m-HfO2, Nb–vacancy defect pair (Nb_Hf–Va_Hf), charge -3 by r²SCAN (remark: such values missed their lab check) → initial-state ΔBE(O 1s) vs. defect-free crystal (single atom at r = 1.3 Å from defect center) -0.39 eV, initial-state ΔBE(O 1s) vs. defect-free crystal (single atom at r = 1.4 Å from defect center) -0.12 eV, initial-state O 1s core-level binding-energy shift relative to the perfect crystal (single atom 2.5 Å from the defect center, lower value of the 2 inequivalent sites at that distance) -1.49 eV, initial-state chemical shift of the oxygen 1s binding energy, referenced to the perfect lattice, for the atom with the higher value of 2 distinct kinds lying 2.5 Å from the centre of the defect -0.03 eV, initial-state ΔBE(O 1s) vs. defect-free crystal (single atom at r = 2.7 Å from defect center) -0.51 eV, initial-state ΔBE(O 1s) vs. defect-free crystal (single atom at r = 2.8 Å from defect center) -1.12 eV
baddeleyite (ZrO2), C–Nb defect pair (C_O–Nb_Zr), charge +3, on the O site with 3 Zr at 2.05 to 2.16 Å by r²SCAN (remark: such values missed their lab check) → average change in oxygen 1s binding energy from its perfect-crystal value for 2 atoms 1.7 Å from the defect center (initial-state approximation) 2.24 eV, initial-state ΔBE(O 1s) vs. defect-free crystal (single atom at r = 2.3 Å from defect center) 1.21 eV, initial-state ΔBE(O 1s) vs. defect-free crystal (single atom at r = 2.6 Å from defect center) 1.12 eV, initial-state ΔBE(O 1s) vs. defect-free crystal (single atom at r = 2.9 Å from defect center) 1.10 eV, initial-state ΔBE(O 1s) vs. defect-free crystal (single atom at r = 3.1 Å from defect center) 0.47 eV, initial-state O 1s core-level binding-energy shift relative to the perfect crystal (single atom 3.3 Å from the defect center, lower value of the 2 inequivalent sites at that distance) 0.44 eV